Simulation summary

Task: estimate the harmonic transition-state theory on RPBE//rev-vdW-DF2 result for loss of one H atom from adsorbed CH3C(CH2)CH3 to the surface, forming CH3C(CH2)CH2* and H*, on Al-terminated CuAl2(001) (θ phase).
Answer: 200 °C forward rate constant, log10(k/s⁻¹) 4.3, 300 °C forward rate constant, log10(k/s⁻¹) 6.0, 400 °C forward rate constant, log10(k/s⁻¹) 7.2, log10 kb (s⁻¹ per site, unit coverages) at 300 °C 7.1 and log10 of the reaction probability per gas-surface collision at 300 °C -10.7